Computed values

monoclinic Sr2UF8 [C2/m]; r2SCAN+U; largest magnetic moment from the spin density integrated over an atomic sphere: 1.67 μB
Ce2NiB10 [Pbam]; r2SCAN; density of electronic states at εF: 0.46 per eV per atom
monoclinic Ag2SiTe3 [Cc]; r2SCAN+rVV10; C44: 14.1 GPa; C55: 7.6 GPa; C66: 13.8 GPa; C15: 11.4 GPa; C25: -2.3 GPa; C35: 0.6 GPa
orthorhombic Na2VBr4 [Cmmm]; r2SCAN+U+rVV10; V atomic magnetic moment μ(V): 2.62 μB
Sr8CaCu4Re3O24 [Pm-3m]; r2SCAN+U; dNN(Re–O): 1.83 Å; dNN(Cu–O): 1.96 Å; dNN(Ca–O): 2.16 Å; dNN(Sr–O): 2.62 Å
HfTa2Se6 [C2/m]; r2SCAN+rVV10; L*: 69; CIE 1976 a* coordinate: -1; b*: 22; chroma C*: 22
BaFe3As3 [P21/m]; HSE06; calculated VBM–CBM gap: 0.0 eV
tetragonal Cs2TlCu2F7 [I4/mmm]; HSE06; magnitude of the largest Cu magnetic moment within atomic spheres: 0.83 μB
RbPbTmCl6 [P312]; r2SCAN+rVV10; density-of-states mass of conduction electrons: 2.3 mₑ; conduction-band effective DOS at room temperature: 8.9e+19 cm^-3; energy difference between the first and second conduction bands: 0.41 eV; mh: 8.6 mₑ; mh* (DOS): 8.2 mₑ; NV (300 K): 5.9e+20 cm^-3
triclinic C14H20MnN2O14 [P-1]; r2SCAN+U+rVV10; average Bader volume per N atom: 7.0 Å^3; average Bader volume per H atom: 3.3 Å^3; average Bader volume per Mn atom: 10.3 Å^3; average Bader volume per C atom: 9.4 Å^3; average Bader volume per O atom: 17.0 Å^3
TaMoZn4 [F-43m]; r2SCAN; DOS at EF with SOC: 0.40 per eV per atom
cubic Cs2PbMnF6 [Fm-3m]; HSE06; calculated min. direct gap: 5.02 eV; calculated Eg (with SOC): 4.05 eV
orthorhombic CaFe2B6 [Immm]; r2SCAN; average net Bader charge per Ca atom: 1.37 e; average net Bader charge per Fe atom: 0.53 e; average net Bader charge per B atom: -0.40 e
Na4Zn2SnGe [Amm2]; r2SCAN; resistivity × MFP, worst axis: 494 ×10⁻¹⁶ Ω m²
Mg2NiCu5 [P4/mmm]; r2SCAN; average net Bader charge per Mg atom: 1.59 e; average net Bader charge per Ni atom: -0.60 e; average net Bader charge per Cu atom: -0.51 e
orthorhombic YBiPdSe3 [Cmcm]; r2SCAN+rVV10; C_abs/V of a small sphere in water (400–700 nm): 11 μm²/μm³; C_abs/V of a small sphere in water (700–1350 nm): 2.1 μm²/μm³
CaBiCr2O8 [F222]; r2SCAN+U; rigidity modulus: 32.0 GPa; elastic modulus: 86.8 GPa; Poisson's coefficient ν: 0.35; volumetric mass density: 4.81 g/cm³; bulk modulus: 96.4 GPa; elastic anisotropy index Aᵁ: 4.0
AuCu3-type PuPd3 [Pm-3m]; r2SCAN; Pu 6d orbital occupancy per atom: 2.4; mean energy of the filled plutonium 6d states measured from the Fermi level: -3.13 eV; Pu 5f orbital occupancy per atom: 5.2; mean energy of the filled plutonium 5f states measured from the Fermi level: -0.98 eV; Pd 4d orbital occupancy per atom: 9.2; mean energy of the filled palladium 4d states measured from the Fermi level: -2.93 eV
hexagonal AgIn [P-6m2]; r2SCAN; ε′(633 nm): -26; imaginary part of the relative permittivity at 633 nm: 20
monoclinic HfTi2NbN4 [P2/m]; r2SCAN; 5d-projected local density of states at the Fermi level per eV per hafnium atom: 0.29; 3d-projected local density of states at the Fermi level per eV per titanium atom: 0.79; 4d-projected local density of states at the Fermi level per eV per niobium atom: 0.85; 2p-projected local density of states at the Fermi level per eV per nitrogen atom: 0.12
tetragonal BaAu4Bi4 [P42/nmc]; r2SCAN+rVV10; 5d-projected local density of states at the Fermi level per eV per barium atom: 0.44; 5d-projected local density of states at the Fermi level per eV per gold atom: 0.10; 6s-projected local density of states at the Fermi level per eV per bismuth atom: 0.044; 6p-projected local density of states at the Fermi level per eV per bismuth atom: 0.56
monoclinic Co8O2(TeO6)(AsO4)2 [P21/c]; HSE06; magnitude of the largest Co magnetic moment within atomic spheres: 2.62 μB
tetragonal TiIr5Al4 [P4/mmm]; r2SCAN; ε′(633 nm): 4.9; imaginary part of the relative permittivity at 633 nm: 14
orthorhombic TaRh5 [Cmmm]; HSE06; calculated VBM–CBM gap: 0.0 eV
C28H12F4N4O2S2 [P-1]; r2SCAN+rVV10; N 2p orbital occupancy per atom: 3.5; occupied N 2p band centre relative to the VBM: -3.87 eV; S 3p orbital occupancy per atom: 3.8; occupied S 3p band centre relative to the VBM: -3.88 eV; F 2p orbital occupancy per atom: 5.0; occupied F 2p band centre relative to the VBM: -7.08 eV
monoclinic Rb2KNaI4 [P2/m]; HSE06; calculated VBM–CBM gap: 4.8 eV
CsTlGe2F6 [C2/c]; r2SCAN; Cs 5p orbital occupancy per atom: 6.0; occupied Cs 5p band centre relative to the VBM: -6.67 eV; Tl 6s orbital occupancy per atom: 1.9; occupied Tl 6s band centre relative to the VBM: -3.16 eV; Tl 6p orbital occupancy per atom: 0.4; occupied Tl 6p band centre relative to the VBM: -3.95 eV
trigonal YCu3P2 [P-3m1]; r2SCAN; C11: 228 GPa; C12: 93.5 GPa; C13: 75.4 GPa; C33: 168 GPa; C44: 32.3 GPa; C14: 45.8 GPa
triclinic C13H13N3O3 [P-1]; r2SCAN+rVV10; average Bader volume per C atom: 9.5 Å^3; average Bader volume per H atom: 6.3 Å^3; average Bader volume per O atom: 15.7 Å^3; average Bader volume per N atom: 11.1 Å^3
orthorhombic TlAgTe [Pnma]; r2SCAN+rVV10; ratio of bulk to shear moduli (K/G): 3.73; vl: 2.61 km s⁻¹; shear-wave speed cs: 1.16 km s⁻¹; average sound velocity: 1.31 km s⁻¹; θD: 129 K; theoretical minimum κL: 0.30 W/mK
trigonal AgNbTeO6 [P-31c]; r2SCAN; rigidity modulus: 22.1 GPa; elastic modulus: 60.7 GPa; Poisson's coefficient ν: 0.37; volumetric mass density: 5.72 g/cm³; bulk modulus: 57.5 GPa; elastic anisotropy index Aᵁ: 4.1
Ta2MnPd9 [P4/mmm]; r2SCAN; Ta 5d orbital occupancy per atom: 3.7; mean energy of the filled tantalum 5d states measured from the Fermi level: -4.06 eV; Mn 3d orbital occupancy per atom: 5.4; mean energy of the filled manganese 3d states measured from the Fermi level: -3.52 eV; Pd 4d orbital occupancy per atom: 9.3; mean energy of the filled palladium 4d states measured from the Fermi level: -3.91 eV